DFT results

Compound, Space group, System, Method, Remark, Result
"BeO with 16.7% cation-site Mg doping in the layered-hexagonal (h-BN-type) phase, layers held planar", -, "stress-free, Be40Mg8O48 SQS supercell, one configuration", r2SCAN+rVV10, -, mean Bader charge on Be atoms 1.76 e; mean Bader charge on Mg atoms 1.74 e; mean Bader charge on O atoms -1.76 e
(0001) surface of ruthenium with every fcc hollow occupied by one hydrogen atom, -, "S atom (bonded to 2 O, and to 2 Ru of the surface) of intact adsorbed SO2, surface coverage 0.99 nm⁻²", RPBE ΔSCF on r2SCAN+rVV10 geometries, a bond of the surface opens, "S 2p3/2 binding energy (referenced to the Fermi level, calibrated to one measured line) 164.89 eV"
a shorted capacitor of polar (Pca21) HfO2 (001) between Ti-ended TiN(111) electrodes, -, "8 cation planes thick, rock-salt TiN strained to fit the film, abrupt single-domain model, polarization counted from cubic fluorite, with 1/2 O added for each outermost cation at its top interface", PBEsol on r2SCAN+rVV10 geometries, not checked against measurements, difference in electron barrier height averaged over both contacts (upward minus downward polarisation) -0.15 eV; E_up − E_down per unit area 0.00 J m-2
monoclinic HfO2, P21/c, "Lu on Hf's site next to interstitial F, charge -2", r2SCAN meta-GGA, -, "Bader charge on a single O atom at 1.9 Å from the defect centre -1.29 e; Bader charge on a single O atom at 2.0 Å from the defect centre -1.29 e; Bader charge on a single O atom at 2.5 Å from the defect centre -1.38 e; Bader charge on a single O atom at 2.7 Å from the defect centre -1.31 e; Bader charge on a single Hf atom at 2.8 Å from the defect centre 2.66 e; partial charge q from Bader analysis of one O atom 3.0 Å away from the defect center, the lower in signed value of 2 types there -1.37 e"
the reaction H2O* → OH* + H* on Si-terminated IrSi(011) (axes b < a < c) precovered with 15.3 Si per nm², -, 1.57 nm² cell, harmonic transition-state theory on optB88-vdW//rev-vdW-DF2, the same calculation in rev-vdW-DF2 missed its lab check on clean surfaces' barriers; the layer is metastable, log10 of the fraction of gas-phase collisions with the surface that lead to reaction at 300 °C -0.6
α-cristobalite SiO2(101) with 4.9 single silanols per nm², -, "surface O atom (bonded to Si, and to Si of the adsorbate; level with the adsorbate-free surface's top heavy atom) beside the adsorbed product of the step O-SiMe2(OMe)* + O3 → O-SiMe(OMe)(OOOMe)* (earlier: SiMe2(OMe)2 binds at O-H and loses OMe as MeOH), coverage 0.61 per nm²", HSE06 ΔSCF on r2SCAN+rVV10 geometries, "its lab check passed, but had no case like this; the product may have lower forms", "O 1s binding energy (referenced to the vacuum level of the adsorbate-free surface, calibrated to one measured line) 538.04 eV; O 1s binding energy shift relative to the substrate peak 0.09 eV"
atomic nitrogen incorporated interstitially just below the (110)-oriented Nb surface, -, "1.6 N nm⁻², minimum-energy site for 2.15 Å ≤ depth ≤ 4.3 Å", rev-vdW-DF2, this method missed its lab check on pure metals, E_abs(N) vs. NH3(g) − 3/2 H2(g) (exothermic if < 0) -1.82 eV; energy referenced to nitrogen adsorbed on the surface 0.04 eV
"surface reaction HCN(ads) → CN(ads) + H(ads) on IrAl(110) (Al/Ir termination, Al precoverage 15.6 nm⁻²)", -, lateral cell area: 1.02 nm², r2SCAN+rVV10//rev-vdW-DF2, the same calculation in rev-vdW-DF2 missed its lab check on clean surfaces' barriers, "reaction barrier measured from the adsorbed reactant 1.81 eV; transition-state energy relative to the gas-phase reactant -0.15 eV; transition-state energy relative to that on the clean surface, both referenced to the gas phase 0.36 eV"
4H-SiC, P63mc, "Ge on Si's site next to Mg on Si's site, on the hexagonal site of Si and the quasi-cubic site of Si, net spin 3 μB at charge +1 and 2 μB at charge 0", HISS, the pair isn't bound at some charges; this method missed its lab check, donor level (+1/0) above E_v 0.54 eV; donor level (+1/0) below E_c 3.14 eV
amorphous In-Ga-Zn-O (In:Ga:Zn = 5:1:6), -, "H atom (neighbours Ga at 1.55 Å (which has 3 O); nearest O at 2.59 and 2.76 Å) at an O vacancy holding two H (charge 0; as one H on metal and a hydroxyl; the missing O was bonded to 2 In and 1 Ga; nearest metals Ga at 1.9 Å, In at 2.3 Å, In at 2.5 Å, Zn at 3.2 Å and Zn at 3.8 Å)", LAK on r2SCAN geometries, "such values missed their lab check, which had only other elements; a learned potential made the glass; it may ionize in a larger cell", ²H C_Q 0.082 MHz; electric-field-gradient (EFG) asymmetry η 0.10
HfO4Si, I41/amd, "substitutional Al impurity at the Si site complexed with a substitutional Ti impurity at the Hf site, charge 0, spin 1/2, about Cs symmetry, nucleus: Al with 4 O at 1.70 to 1.83 Å, part of the defect, 1.83 Å from the atom with the most spin", HSE06 hybrid DFT, "the sign means little, as η is near 1", ²⁷Al nuclear quadrupole coupling constant (NQCC) 13.1 MHz; EFG asymmetry (V_xx − V_yy)/V_zz 0.90
acid hydrolysis of the Ge–O bond in the GeO2 cluster model Ge(OGeH3)(OH)2-OGeH3 by aqueous H3O⁺, -, "plus 3 explicit H2O, etchant conc. 1 M, proceeding associatively", PBE0-D3(BJ)/SMD//B3LYP-D4, "this method missed its lab check; in ωB97M-V/SMD it lies below a neighboring minimum, so is no barrier from that side; probably too high, as the hydronium must stay beside the bond", "ΔG of TS2 vs. separated reactants (H transfer, 25 °C) 43.3 kJ/mol"
amorphous InGaZnO4 of low density (5.53 g/cm³), -, "O atom (neighbours Ga at 1.85 Å (which has 4 O), Ga at 1.89 Å (4 O), Zn at 2.03 Å (4 O); 2.53 Å from the defect) at an O vacancy (charge +2; the missing O was bonded to 1 In, 1 Ga and 1 Zn; nearest metals Zn at 2.4 Å, In at 2.5 Å, Ga at 2.7 Å, Zn at 3.0 Å and In at 3.2 Å), 1 eV broadening, energy scale calibrated to ZnO's measured peak", r2SCAN with a full core hole, not checked against measurements; a learned potential made the glass, height of the only peak in the O K-edge absorption cross-section 1.63 Mb
N on O's site near the interface of amorphous Al2O3 on amorphous InGa3Zn2O8, -, 6.3 Å into the amorphous InGa3Zn2O8 from interface 1, r2SCAN meta-GGA, one site in one model; the glass itself may hold the carrier; includes a wider rearrangement of the stack; an unsure charge correction; the same calculation in HSE06 missed its lab check, "ε(+5/+4) − E_VBM, a-InGa3Zn2O8 0.97 eV"
"Si(100)-(2×1), with one H on each dimer atom", -, "etch step H2O2(g) → H2O (near the surface, with no covalent bond to it) + O (on the site's neighbour Si and a further Si), with the surface's Si-Si and As-Si parted (the first reaction of H2O2 near the Si-Si back bond of (*Si)2(*SiH)SiH; doped with As; As in place of a subsurface Si, two bonds from the site), 1.18 nm² cell", r2SCAN+rVV10, "for very heavy doping, and the dopant's effect is uncertain by about 0.1 eV", change Δp in the outward component of the cell's electric dipole moment from the starting surface to the final state with products adsorbed -0.34 e Å
the reaction Cu(dmap)2* + H* → Cu(dmap)* + Hdmap* on Al/Cu-terminated θ-CuAl2(101), -, "Hdmap: 1-dimethylamino-2-propanol, dmap: 1-dimethylamino-2-propoxide", RPBE//rev-vdW-DF2, this method puts whole depositions too far uphill; a bond is so stretched that an adsorbate may be little more than its pieces, ΔE_rxn (species adsorbed separately) -0.30 eV
wurtzite-phase Al0.86Sc0.14N (0001) layer between two grounded V-terminated VN (111) contacts, -, "single-domain ordered alloy film of 8 cation planes, less abundant cation in zigzag chains, atomically sharp contacts to rock-salt VN strained to the film, first plane at the interface P points away from", r2SCAN+rVV10, not checked against measurements, N(E_F) in cation plane 1 0.023 per eV per cation; N(E_F) in cation plane 2 0.0019 per eV per cation; N(E_F) in cation plane 3 0.00020 per eV per cation; N(E_F) in cation plane 4 2.7e-05 per eV per cation; N(E_F) in cation plane 5 7.2e-05 per eV per cation; N(E_F) in cation plane 6 0.00057 per eV per cation
perovskite cell of 8 CaTiO3 units with co-substitution of 1 Ca by Sr and 1 Ti by Hf, -, a single unstressed quasi-random cell, DFT (PBEsol), not checked against measurements; the perovskite cell's tilts and polarity may come from its cation order, E − 0.875 E(perovskite CaTiO3) − 0.125 E(perovskite SrHfO3) 55.2 meV per formula unit
Si(CH3)3(OH) adsorbed on W(110), -, -, rev-vdW-DF2, this method missed its lab check, "surface binding energy of the adsorbate, E_b (negative if bound) -1.06 eV; formation energy w.r.t. CH4(g) + SiH4(g) + H2O(g) + H2(g) -1.22 eV"
amorphous Ga-Zn-O with Ga:Zn = 2:1, -, "Ga atom (with a share of the trapped electrons; neighbours O at 1.90, 1.90, 2.23 and 2.30 Å; nearest metal Ga at 2.62 Å; 1.48 Å from the defect) at an O vacancy (charge 0; the missing O was bonded to 2 Ga and 1 Zn; nearest metals Ga at 1.5 Å, Ga at 1.5 Å, Zn at 2.3 Å, Ga at 2.9 Å and Ga at 3.3 Å)", r2SCAN ΔSCF, not checked against measurements; a learned potential made the glass, Ga 2p core-level shift (CLS) from the mean Ga binding energy in the pristine film 0.09 eV
reaction cyclo[CH2CH2CH2CH2CH]* → cyclo[CH2CH2CH2CHCH]* + H* on Mo/N-terminated β-Mo2N(001), -, -, harmonic transition-state theory on RPBE//rev-vdW-DF2, -, log10(k_f/s⁻¹) at 200 °C 6.9; log10(k_f/s⁻¹) at 300 °C 7.9; log10(k_f/s⁻¹) at 400 °C 8.6; log10 of the backward rate constant in site⁻¹ s⁻¹ at 300 °C and unit coverages 5.9
bare Mo(110) surface, -, "band of the symmetric Mo-C stretch of CH3 bonded to three Mo (mixed with the rock of CH3 bonded to three Mo; one mode per cell) at the reacting site before the step Me* → CH2* + H* (earlier: Me is adsorbed alone), A_cell = 1.1 nm²", DFT (PBEsol), not checked against measurements, IR intensity per cell from the dynamic dipole normal to the surface 0.0 km/mol
"Zn-Ge co-doped h-BN-like GaN (25% Zn, 25% Ge of cation sites), constrained to be planar", -, "stress-free, Ga24Zn12Ge12N48 SQS supercell, one configuration", DFT (PBEsol), not checked against measurements, energy relative to the wurtzite phase 428.7 meV per formula unit
a parallel bilayer of MgCl2 on ZrS2 in AbC BcA stacking, -, "sites lettered from the bottom, anions in capitals, strained to a common lattice", rev-vdW-DF2, not checked against measurements, E_rel (reference: AbC AbC stacking) 10.13 meV per unit cell; vertical separation between the closest atomic planes of neighboring layers 3.113 angstrom; dipole potential step (upper vacuum relative to lower vacuum) 66.7 mV; ω_shear (rigid layers) 15.9 1/cm; rigid-layer LBM frequency 40.9 1/cm